Within harmonic transition-state theory on r²SCAN+rVV10//rev-vdW-DF2, *C2H5 → *CH3CH + *H on the Al/Sc-terminated Al3Sc(111) facet (remark: the same calculation in rev-vdW-DF2 missed its lab check on barriers) is found to have a log10 k_fwd (s⁻¹) at 200 °C of 4.4, a log10 k_fwd (s⁻¹) at 300 °C of 5.9, a log10 k_fwd (s⁻¹) at 400 °C of 7.0 and a lg(k_rev/s⁻¹) at 300 °C, site-normalised, unit coverages of 1.6.

Within harmonic transition-state theory on rev-vdW-DF2, the reaction SiCl* + H* → HCl* + Si* on Si-terminated tetragonal MoSi2(112) precovered with 14.5 O per nm² (1.24 nm² cell) (remark: this method missed its lab check on clean surfaces' barriers; the surface itself rearranges; the layer rearranges into a higher form than its reference, and a lower one may exist; the layer has a lower arrangement that the search missed; the barrier may be too high, as the path starts above the reactants' lowest state; may include a further rebuilding of the surface) is found to have a 200 °C forward rate constant per site at unit coverages, log10(k/s⁻¹) of -24.1, a 300 °C forward rate constant per site at unit coverages, log10(k/s⁻¹) of -17.6, a 400 °C forward rate constant per site at unit coverages, log10(k/s⁻¹) of -13.0 and a lg(k_rev/s⁻¹) at 300 °C, site-normalised, unit coverages of 3.7.

Within harmonic transition-state theory on r²SCAN+rVV10//rev-vdW-DF2, the reaction SiBrCl3* → SiBrCl2* + Cl* on Si-terminated Mo3Si(110) (remark: the same calculation in rev-vdW-DF2 missed its lab check on barriers; an adsorbed state has a lower form, perhaps behind a barrier; DFT didn't follow the whole path) is found to have a log10 k_fwd (s⁻¹) at 200 °C of 9.5, a log10 k_fwd (s⁻¹) at 300 °C of 10.0 and a log10 k_fwd (s⁻¹) at 400 °C of 10.3.

Within harmonic transition-state theory on rev-vdW-DF2, the reaction Ru(cyclo[CCHCHCHCH])(Cp)* → Ru(Cp)* + cyclo[CCHCHCHCH]* on Ru(10-11) (remark: this method missed its lab check on barriers) is found to have a log10 k_fwd (s⁻¹) at 200 °C of 7.0, a log10 k_fwd (s⁻¹) at 300 °C of 8.0, a log10 k_fwd (s⁻¹) at 400 °C of 8.7 and a lg(k_rev/s⁻¹) at 300 °C, site-normalised, unit coverages of 7.0.

the elementary step C2H4* → CH2CH* + H* on CH-covered Ir(111) with 7.8 preadsorbed CH per nm² (1.03 nm² cell) was studied in harmonic transition-state theory on r²SCAN+rVV10//rev-vdW-DF2 (remark: the same calculation in rev-vdW-DF2 missed its lab check on clean surfaces' barriers), where its log10 k_fwd (s⁻¹) at 200 °C equals 9.1, its log10 k_fwd (s⁻¹) at 300 °C equals 9.8, its log10 k_fwd (s⁻¹) at 400 °C equals 10.2 and its lg(k_rev/s⁻¹) at 300 °C, site-normalised, unit coverages equals 8.7.

the decomposition of adsorbed C2H5 to adsorbed CH3CH and adsorbed H on the nitrogen-terminated (10-11) face of ε-TaN was studied in harmonic transition-state theory on r²SCAN+rVV10//rev-vdW-DF2 (remark: the same calculation in rev-vdW-DF2 missed its lab check on barriers), where its log10 k_fwd (s⁻¹) at 200 °C equals 5.5, its log10 k_fwd (s⁻¹) at 300 °C equals 6.9, its log10 k_fwd (s⁻¹) at 400 °C equals 7.9 and its lg(k_rev/s⁻¹) at 300 °C, site-normalised, unit coverages equals 1.3.

the decomposition of adsorbed Al(N(CH3)2)Br2 to adsorbed Al(N(CH3)2)Br and an adsorbed bromine atom on the aluminum-terminated (110) surface of γ-TiAl was studied in harmonic transition-state theory on optB88-vdW//rev-vdW-DF2 (remark: the same calculation in rev-vdW-DF2 missed its lab check on barriers), where its log10 k_fwd (s⁻¹) at 200 °C equals 11.0, its log10 k_fwd (s⁻¹) at 300 °C equals 11.3, its log10 k_fwd (s⁻¹) at 400 °C equals 11.5, its lg(k_rev/s⁻¹) at 300 °C, site-normalised, unit coverages equals 11.7 and its log10 of the reactive sticking coefficient at 300 °C equals 0.0.

Within harmonic transition-state theory on r²SCAN+rVV10//rev-vdW-DF2, the β-Mo2N(001) surface reaction Mo(NH2)F6(ad) + H(ad) → Mo(NH2)F5(ad) + HF(ad) (Mo/N termination) (remark: the same calculation in rev-vdW-DF2 missed its lab check on barriers; may include the slab's own magnetism; only an estimate, as no saddle converged) is found to have a 200 °C forward rate constant per site at unit coverages, log10(k/s⁻¹) of -6.9, a 300 °C forward rate constant per site at unit coverages, log10(k/s⁻¹) of -3.4, a 400 °C forward rate constant per site at unit coverages, log10(k/s⁻¹) of -1.0 and a lg(k_rev/s⁻¹) at 300 °C, site-normalised, unit coverages of -0.1.

Within harmonic transition-state theory on rev-vdW-DF2, the reaction Zr(cyclo[CCHCHCHCH])(N(CH3)2)3* → Zr(N(CH3)2)3* + cyclo[CCHCHCHCH]* on Si-terminated ZrSi2(021) (axes c < a < b) (remark: this method missed its lab check on barriers) is found to have a log10 k_fwd (s⁻¹) at 200 °C of 1.9, a log10 k_fwd (s⁻¹) at 300 °C of 4.0, a log10 k_fwd (s⁻¹) at 400 °C of 5.5 and a lg(k_rev/s⁻¹) at 300 °C, site-normalised, unit coverages of 2.3.

*CHOH → *HCO + *H on the Co/Si-terminated CoSi(100) facet was studied in harmonic transition-state theory on optB88-vdW//rev-vdW-DF2 (remark: the same calculation in rev-vdW-DF2 missed its lab check on barriers), where its log10 k_fwd (s⁻¹) at 200 °C equals 10.4, its log10 k_fwd (s⁻¹) at 300 °C equals 10.9, its log10 k_fwd (s⁻¹) at 400 °C equals 11.3 and its lg(k_rev/s⁻¹) at 300 °C, site-normalised, unit coverages equals 6.0.

Within harmonic transition-state theory on r²SCAN+rVV10//rev-vdW-DF2, the reaction Ni(acac)* → Ni* + acac* on Al/Ni-terminated NiAl(110) (acac: acetylacetonate) (remark: the same calculation in rev-vdW-DF2 missed its lab check on barriers) is found to have a log10 k_fwd (s⁻¹) at 200 °C of 2.3, a log10 k_fwd (s⁻¹) at 300 °C of 4.2, a log10 k_fwd (s⁻¹) at 400 °C of 5.5 and a lg(k_rev/s⁻¹) at 300 °C, site-normalised, unit coverages of 9.2.

AlH2Cl(ads) → AlH2(ads) + Cl(ads) on Al-terminated Al3Ta(110) was studied in harmonic transition-state theory on RPBE//rev-vdW-DF2, where its log10 k_fwd (s⁻¹) at 200 °C equals 6.7, its log10 k_fwd (s⁻¹) at 300 °C equals 7.8, its log10 k_fwd (s⁻¹) at 400 °C equals 8.6, its lg(k_rev/s⁻¹) at 300 °C, site-normalised, unit coverages equals 12.1 and its log10 of the reactive sticking coefficient at 300 °C equals 0.0.

HCO(ads) → CH(ads) + O(ads) on Al-terminated Al3Ti(110) was studied in harmonic transition-state theory on r²SCAN+rVV10//rev-vdW-DF2 (remark: the same calculation in rev-vdW-DF2 missed its lab check on barriers), where its log10 k_fwd (s⁻¹) at 200 °C equals 11.4, its log10 k_fwd (s⁻¹) at 300 °C equals 11.7, its log10 k_fwd (s⁻¹) at 400 °C equals 11.9 and its lg(k_rev/s⁻¹) at 300 °C, site-normalised, unit coverages equals -6.8.

Within harmonic transition-state theory on RPBE//rev-vdW-DF2, the surface reaction CH2C(O)CHC(O)O_ads → CH2C(CH)O_ads + CO2_ads over Cu(111) is found to have a log10 k_fwd (s⁻¹) at 200 °C of 6.8, a log10 k_fwd (s⁻¹) at 300 °C of 8.1, a log10 k_fwd (s⁻¹) at 400 °C of 9.1 and a lg(k_rev/s⁻¹) at 300 °C, site-normalised, unit coverages of 5.2.

the I-elimination step SiI2OCH(CH2N(CH3)2)(CH3)(ad) → SiIOCH(CH2N(CH3)2)(CH3)(ad) + I(ad) on the Ni/Si termination of NiSi(111) was studied in harmonic transition-state theory on rev-vdW-DF2 (remark: this method missed its lab check on barriers), where its log10 k_fwd (s⁻¹) at 200 °C equals 11.7, its log10 k_fwd (s⁻¹) at 300 °C equals 11.8, its log10 k_fwd (s⁻¹) at 400 °C equals 12.0 and its lg(k_rev/s⁻¹) at 300 °C, site-normalised, unit coverages equals 8.5.

Within harmonic transition-state theory on rev-vdW-DF2, the elementary step cyclo[C(CH2CH3)CH2CH2CH2CH]* → cyclo[C(CH2CH3)CH2CH2CHCH]* + H* on the Rh(111) surface (remark: this method missed its lab check on barriers) is found to have a log10 k_fwd (s⁻¹) at 200 °C of 10.9, a log10 k_fwd (s⁻¹) at 300 °C of 11.3, a log10 k_fwd (s⁻¹) at 400 °C of 11.6, a lg(k_rev/s⁻¹) at 300 °C, site-normalised, unit coverages of 6.6 and a log10 of the reactive sticking coefficient at 300 °C of 0.0.

the reaction Cu(Cp)* + H* → Cu* + CpH* on Al-terminated θ-CuAl2(001) was studied in harmonic transition-state theory on rev-vdW-DF2 (remark: this method missed its lab check on barriers; the saddle is only one stage's, and another may be higher; DFT didn't follow the whole path), where its 200 °C forward rate constant per site at unit coverages, log10(k/s⁻¹) equals 3.9, its 300 °C forward rate constant per site at unit coverages, log10(k/s⁻¹) equals 5.4 and its 400 °C forward rate constant per site at unit coverages, log10(k/s⁻¹) equals 6.4.

Within harmonic transition-state theory on rev-vdW-DF2, the loss of one H atom from adsorbed HCOO to the Ni(111) surface, leaving CO2* and H* (remark: this method missed its lab check on barriers) is found to have a log10 k_fwd (s⁻¹) at 200 °C of 4.2, a log10 k_fwd (s⁻¹) at 300 °C of 5.8, a log10 k_fwd (s⁻¹) at 400 °C of 6.9 and a lg(k_rev/s⁻¹) at 300 °C, site-normalised, unit coverages of 4.0.

Within harmonic transition-state theory on optB88-vdW//rev-vdW-DF2, *HCHO → *HCO + *H on the Al/Rh-terminated RhAl(110) facet (remark: the same calculation in rev-vdW-DF2 missed its lab check on barriers) is found to have a log10 k_fwd (s⁻¹) at 200 °C of 9.2, a log10 k_fwd (s⁻¹) at 300 °C of 10.0, a log10 k_fwd (s⁻¹) at 400 °C of 10.5, a lg(k_rev/s⁻¹) at 300 °C, site-normalised, unit coverages of 7.0 and a log10 of the reactive sticking coefficient at 300 °C of 0.0.

Within harmonic transition-state theory on optB88-vdW//rev-vdW-DF2, Pt(CH3)2(CO)2* → Pt(CH3)2(CO)* + CO* over the Si-terminated (011) facet of PtSi (b < a < c) (remark: the same calculation in rev-vdW-DF2 missed its lab check on barriers; it probably has a faster way to split) is found to have a log10 k_fwd (s⁻¹) at 200 °C of 6.7, a log10 k_fwd (s⁻¹) at 300 °C of 7.8, a log10 k_fwd (s⁻¹) at 400 °C of 8.5, a lg(k_rev/s⁻¹) at 300 °C, site-normalised, unit coverages of 7.8 and a log10 of the reactive sticking coefficient at 300 °C of 0.0.

the conversion of adsorbed CH2CH(CH)O and adsorbed oxygen into adsorbed CH2CH(C)O and adsorbed OH on Mo(111) was studied in harmonic transition-state theory on r²SCAN+rVV10//rev-vdW-DF2 (remark: the same calculation in rev-vdW-DF2 missed its lab check on barriers), where its 200 °C forward rate constant per site at unit coverages, log10(k/s⁻¹) equals 2.0, its 300 °C forward rate constant per site at unit coverages, log10(k/s⁻¹) equals 4.0, its 400 °C forward rate constant per site at unit coverages, log10(k/s⁻¹) equals 5.4 and its lg(k_rev/s⁻¹) at 300 °C, site-normalised, unit coverages equals 2.5.

Within harmonic transition-state theory on r²SCAN+rVV10//rev-vdW-DF2, SiCl3N(C(CH3)(NCH3))(CH3)* → SiCl2N(C(CH3)(NCH3))(CH3)* + Cl* on the Si-terminated NiSi2(111) surface (remark: the same calculation in rev-vdW-DF2 missed its lab check on barriers; a lower, chelated state may have been missed; the saddle is mainly another motion than the bond's breaking) is found to have a log10 k_fwd (s⁻¹) at 200 °C of 8.8, a log10 k_fwd (s⁻¹) at 300 °C of 9.4 and a log10 k_fwd (s⁻¹) at 400 °C of 9.8.

Al(CH3)_ads + H_ads → Al_ads + CH4_ads on the (110) surface of tungsten was studied in harmonic transition-state theory on RPBE//rev-vdW-DF2, where its 200 °C forward rate constant per site at unit coverages, log10(k/s⁻¹) equals -8.6, its 300 °C forward rate constant per site at unit coverages, log10(k/s⁻¹) equals -4.9, its 400 °C forward rate constant per site at unit coverages, log10(k/s⁻¹) equals -2.2 and its lg(k_rev/s⁻¹) at 300 °C, site-normalised, unit coverages equals 1.0.

the reaction Hf(Cp)* → Hf* + (Cp)* on Hf/N-terminated HfN(100) was studied in harmonic transition-state theory on RPBE//rev-vdW-DF2 (remark: the program warned about an electronic state; the saddle has no imaginary mode on a rigid slab; close to its periodic image, so may depend on the cell's size; a much lower path may exist), where its log10 k_fwd (s⁻¹) at 200 °C equals -10.0, its log10 k_fwd (s⁻¹) at 300 °C equals -6.1, its log10 k_fwd (s⁻¹) at 400 °C equals -3.3 and its lg(k_rev/s⁻¹) at 300 °C, site-normalised, unit coverages equals 8.0.

the loss of one O atom from adsorbed N2O to the Co(0001) surface, leaving N2* and O* was studied in harmonic transition-state theory on rev-vdW-DF2 (remark: this method missed its lab check on barriers), where its log10 k_fwd (s⁻¹) at 200 °C equals 12.1, its log10 k_fwd (s⁻¹) at 300 °C equals 12.2, its log10 k_fwd (s⁻¹) at 400 °C equals 12.2, its lg(k_rev/s⁻¹) at 300 °C, site-normalised, unit coverages equals -12.9 and its log10 of the reactive sticking coefficient at 300 °C equals 0.0.

Within harmonic transition-state theory on RPBE//rev-vdW-DF2, H–O bond cleavage in adsorbed OH, leaving H* and O*, on Mo5Si3(110) with Si termination is found to have a log10 k_fwd (s⁻¹) at 200 °C of 2.9, a log10 k_fwd (s⁻¹) at 300 °C of 4.6, a log10 k_fwd (s⁻¹) at 400 °C of 5.9 and a lg(k_rev/s⁻¹) at 300 °C, site-normalised, unit coverages of -1.1.

Al(CH3CH(CH2)CH3)2* + CoCl2* → Al(CH3CH(CH2)CH3)2Cl* + CoCl* on the Al/Co-terminated CoAl(110) surface was studied in harmonic transition-state theory on r²SCAN+rVV10//rev-vdW-DF2 (remark: the same calculation in rev-vdW-DF2 missed its lab check on barriers; the energy of spin polarization is rev-vdW-DF2's; the program warned about an electronic state; may be too high, as its change with spin is borrowed; the barrier may be too low, as DFT didn't follow the whole path; the slab's lower magnetic state isn't used), where its 200 °C forward rate constant per site at unit coverages, log10(k/s⁻¹) equals 5.9, its 300 °C forward rate constant per site at unit coverages, log10(k/s⁻¹) equals 7.1, its 400 °C forward rate constant per site at unit coverages, log10(k/s⁻¹) equals 8.0 and its lg(k_rev/s⁻¹) at 300 °C, site-normalised, unit coverages equals 6.6.

the reaction SiH2CH3* → CH3* + SiH2* on Si-terminated C54-TiSi2(111) was studied in harmonic transition-state theory on optB88-vdW//rev-vdW-DF2 (remark: the same calculation in rev-vdW-DF2 missed its lab check on barriers), where its log10 k_fwd (s⁻¹) at 200 °C equals 3.5, its log10 k_fwd (s⁻¹) at 300 °C equals 5.1, its log10 k_fwd (s⁻¹) at 400 °C equals 6.3 and its lg(k_rev/s⁻¹) at 300 °C, site-normalised, unit coverages equals 7.7.

Al–Cl scission in adsorbed Al(CH3CH(CH2)CH3)2Cl yielding surface-bound Al(CH3CH(CH2)CH3)2 and Cl fragments on Al/Ir-terminated IrAl(110) was studied in harmonic transition-state theory on optB88-vdW//rev-vdW-DF2 (remark: the same calculation in rev-vdW-DF2 missed its lab check on barriers; an adsorbate has partly split; the saddle has no imaginary mode on a rigid slab; the saddle is mainly another motion than the bond's breaking), where its log10 k_fwd (s⁻¹) at 200 °C equals 10.3, its log10 k_fwd (s⁻¹) at 300 °C equals 10.7 and its log10 k_fwd (s⁻¹) at 400 °C equals 10.9.

Within harmonic transition-state theory on RPBE//rev-vdW-DF2, the reaction CHNH* → CH* + NH* on Si-terminated TiSi(210) (axes b < c < a) is found to have a log10 k_fwd (s⁻¹) at 200 °C of 3.5, a log10 k_fwd (s⁻¹) at 300 °C of 5.3, a log10 k_fwd (s⁻¹) at 400 °C of 6.5 and a lg(k_rev/s⁻¹) at 300 °C, site-normalised, unit coverages of -2.5.

the breakup of surface-bound N(CH3)2 into an adsorbed CH3NCH2 fragment and one hydrogen adatom on the scandium/silicon-terminated (010) face of ScSi (c the shortest axis, b the longest) was studied in harmonic transition-state theory on r²SCAN+rVV10//rev-vdW-DF2 (remark: the same calculation in rev-vdW-DF2 missed its lab check on barriers), where its log10 k_fwd (s⁻¹) at 200 °C equals 3.2, its log10 k_fwd (s⁻¹) at 300 °C equals 4.9 and its log10 k_fwd (s⁻¹) at 400 °C equals 6.1.

Within harmonic transition-state theory on rev-vdW-DF2, SiH3CH3* dissociation to SiH2CH3* + H* over Si-terminated HfSi(210) (lattice constants b < c < a) (remark: this method missed its lab check on barriers) is found to have a log10 k_fwd (s⁻¹) at 200 °C of 11.6, a log10 k_fwd (s⁻¹) at 300 °C of 11.9, a log10 k_fwd (s⁻¹) at 400 °C of 12.1, a lg(k_rev/s⁻¹) at 300 °C, site-normalised, unit coverages of 10.7 and a log10 of the reactive sticking coefficient at 300 °C of 0.0.